Computed values

SiBCN (amorphous, 8 at% H, model formula Si₂₈B₂₄N₅₄C₈H₁₀), one NO molecule by PBE0-D3(BJ) on r2SCAN+rVV10 geometries (remark: not checked against measurements; the glass is a bond-switching model; the search can miss sites where the gas takes an electron or reacts; for the intact gas, which may also react with the glass; may be too low, as a cell with no path isn't counted; in some cells what the saddle joins is unconfirmed, or the barrier is only a lower bound for its path, or the top is approximate, as no saddle converged) -> 4-cell median of the bottleneck energy on the easiest permeation path through the glass, relative to the permeant in vacuum 0.85 eV
glassy SiO_x at x = 1.75 (Si₄₀O₇₀ structural model), one NH3 molecule by PBE0-D3(BJ) on r2SCAN+rVV10 geometries (remark: not checked against measurements; the glass is a bond-switching model; in some cells a lower path may be missing) -> 5-cell median of the bottleneck energy on the easiest permeation path through the glass, relative to the permeant in vacuum 0.42 eV, 5-cell median of the bottleneck energy on the easiest diffusion path through the glass, relative to the most stable site 1.07 eV
glassy Ta₃N₅, one Ar atom by r2SCAN on r2SCAN+rVV10 geometries (remark: not checked against measurements; a learned potential made the glass; in some cells a lower path may be missing, or what the saddle joins is unconfirmed, or the barrier is only a lower bound for its path) -> 5-cell median of the bottleneck energy on the easiest permeation path through the glass, relative to the permeant in vacuum 6.05 eV
glassy GeS₂, one NH3 molecule, bottleneck geometry for a single cell: centre to nearest atom of the empty glass 2.67 Å, shortest guest–glass separation H···S 2.60 Å by rev-vdW-DF2 on r2SCAN+rVV10 geometries (remark: not checked against measurements; a learned potential made the glass; one of the path's saddles is unconfirmed, so the barrier may be too low; a lower path may be missing) -> bottleneck energy of the easiest permeation path through the glass, relative to the permeant in vacuum 0.00 eV, Ea for diffusion (highest transition state on the easiest route through the glass vs. the most stable site) 1.13 eV
amorphous ZrSiO4, one N2 molecule, at one cell's bottleneck, in a ring of 2 Zr, 3 Si and 5 O atoms, centred 1.85 Å from the nearest atom of the undisturbed glass, closest contact N to O 2.26 Å by r2SCAN on r2SCAN+rVV10 geometries (remark: not checked against measurements; a learned potential made the glass) -> bottleneck energy of the easiest permeation path through the glass, relative to the permeant in vacuum 3.08 eV, Ea for diffusion (highest transition state on the easiest route through the glass vs. the most stable site) 2.48 eV
glassy Hf₂Si₂O₅N₂, one triplet O2 molecule, at one cell's bottleneck, in a ring of 6 Si, 4 N and 2 O atoms, centred 2.14 Å from the nearest atom of the undisturbed glass, closest contact O to O 2.30 Å by rev-vdW-DF2 on r2SCAN+rVV10 geometries (remark: not checked against measurements; a learned potential made the glass; the search can miss sites where the gas takes an electron or reacts; for the intact gas, which may also react with the glass) -> bottleneck energy of the easiest permeation path through the glass, relative to the permeant in vacuum 1.92 eV, Ea for diffusion (highest transition state on the easiest route through the glass vs. the most stable site) 1.73 eV
glassy SnO₂, one Ar atom, at one cell's bottleneck, in a ring of 5 Sn and 5 O atoms, centred 1.46 Å from the nearest atom of the undisturbed glass, closest contact Ar to O 2.46 Å by r2SCAN on r2SCAN+rVV10 geometries (remark: not checked against measurements; a learned potential made the glass; bonds of the glass change) -> bottleneck energy of the easiest permeation path through the glass, relative to the permeant in vacuum 4.31 eV, Ea for diffusion (highest transition state on the easiest route through the glass vs. the most stable site) 2.95 eV
glassy GeO₂, one NH3 molecule, bottleneck geometry for a single cell: centre to nearest atom of the empty glass 2.81 Å, shortest guest–glass separation H···O 2.24 Å by r2SCAN on r2SCAN+rVV10 geometries (remark: not checked against measurements; a learned potential made the glass; one of the path's saddles is unconfirmed, so the barrier may be too low; a lower path may be missing) -> bottleneck energy of the easiest permeation path through the glass, relative to the permeant in vacuum -0.07 eV, Ea for diffusion (highest transition state on the easiest route through the glass vs. the most stable site) 1.15 eV
glassy ZnSnO₃, one Ne atom, bottleneck geometry for a single cell: centre to nearest atom of the empty glass 1.04 Å, shortest guest–glass separation Ne···Zn 2.11 Å by rev-vdW-DF2 on r2SCAN+rVV10 geometries (remark: not checked against measurements; a learned potential made the glass; bonds of the glass change; the gas only turns or shifts at the saddle) -> bottleneck energy of the easiest permeation path through the glass, relative to the permeant in vacuum 2.28 eV, Ea for diffusion (highest transition state on the easiest route through the glass vs. the most stable site) 1.58 eV
glassy As₂Se₃, one H2O molecule by PBE0-D3(BJ) on r2SCAN+rVV10 geometries (remark: not checked against measurements; a learned potential made the glass; in some cells one of the path's saddles is unconfirmed, so the barrier may be too low, or a lower path may be missing) -> 5-cell median of the bottleneck energy on the easiest permeation path through the glass, relative to the permeant in vacuum 0.20 eV, 5-cell median of the bottleneck energy on the easiest diffusion path through the glass, relative to the most stable site 0.76 eV
glassy TiSi₂O₆, one Ne atom, at one cell's bottleneck, in a ring of 3 Ti, 4 Si and 7 O atoms, centred 2.04 Å from the nearest atom of the undisturbed glass, closest contact Ne to O 2.32 Å by rev-vdW-DF2 on r2SCAN+rVV10 geometries (remark: not checked against measurements; a learned potential made the glass) -> bottleneck energy of the easiest permeation path through the glass, relative to the permeant in vacuum 0.49 eV, Ea for diffusion (highest transition state on the easiest route through the glass vs. the most stable site) 0.60 eV
glassy InGaZnO₄, one N2 molecule, at one cell's bottleneck, in a ring of 4 Ga, 1 In, 1 Zn and 6 O atoms, centred 1.24 Å from the nearest atom of the undisturbed glass, closest contact N to O 2.04 Å by PBE0-D3(BJ) on r2SCAN+rVV10 geometries (remark: not checked against measurements; a learned potential made the glass; bonds of the glass change; a lower path may be missing) -> bottleneck energy of the easiest permeation path through the glass, relative to the permeant in vacuum 4.60 eV, Ea for diffusion (highest transition state on the easiest route through the glass vs. the most stable site) 2.92 eV
glassy Al₂O₃, one triplet O2 molecule, bottleneck geometry for a single cell: centre to nearest atom of the empty glass 1.63 Å, shortest guest–glass separation O···Al 2.02 Å by r2SCAN+rVV10 (remark: not checked against measurements; a learned potential made the glass; bonds of the glass change; the search can miss sites where the gas takes an electron or reacts; for the intact gas, which may also react with the glass; what the saddle joins is unconfirmed; the gas is partly an ion, which semilocal DFT favours; some of the gas's spin passes to the glass; the barrier is only a lower bound for its path; a lower path may be missing; the top is approximate, as no saddle converged) -> bottleneck energy of the easiest permeation path through the glass, relative to the permeant in vacuum 4.30 eV, Ea for diffusion (highest transition state on the easiest route through the glass vs. the most stable site) 3.91 eV, permeation-barrier zero-point correction ΔE_ZPE 0.07 eV
glassy Y₂Si₂O₇, one H2O molecule, bottleneck geometry for a single cell: centre to nearest atom of the empty glass 1.05 Å, shortest guest–glass separation H···O 1.55 Å by r2SCAN+rVV10 (remark: not checked against measurements; a learned potential made the glass; bonds of the glass change; for the intact gas, which may also react with the glass; what the saddle joins is unconfirmed; the barrier is only a lower bound for its path; a lower path may be missing) -> bottleneck energy of the easiest permeation path through the glass, relative to the permeant in vacuum 1.22 eV, Ea for diffusion (highest transition state on the easiest route through the glass vs. the most stable site) 2.33 eV, permeation-barrier zero-point correction ΔE_ZPE 0.12 eV
porous organosilicate glass (SiCOH) with a CH3:Si ratio of 2:3 (Si₂₇C₁₈O₄₅H₅₄ model), one NO molecule, bottleneck geometry for a single cell: centre to nearest atom of the empty glass 2.87 Å, shortest guest–glass separation O···H 2.82 Å by rev-vdW-DF2 on r2SCAN+rVV10 geometries (remark: not checked against measurements; the glass is a bond-switching model; the search can miss sites where the gas takes an electron or reacts; a lower path may be missing; the top is approximate, as no saddle converged) -> bottleneck energy of the easiest permeation path through the glass, relative to the permeant in vacuum -0.16 eV, Ea for diffusion (highest transition state on the easiest route through the glass vs. the most stable site) 0.04 eV
glassy LaAlO₃, one H2O molecule, bottleneck geometry for a single cell: centre to nearest atom of the empty glass 1.14 Å, shortest guest–glass separation H···O 1.40 Å by PBE0-D3(BJ) on r2SCAN+rVV10 geometries (remark: not checked against measurements; a learned potential made the glass; bonds of the glass change; for the intact gas, which may also react with the glass; the gas reacts beyond the saddle; one of the path's saddles is unconfirmed, so the barrier may be too low; a lower path may be missing) -> bottleneck energy of the easiest permeation path through the glass, relative to the permeant in vacuum 1.56 eV, Ea for diffusion (highest transition state on the easiest route through the glass vs. the most stable site) 2.68 eV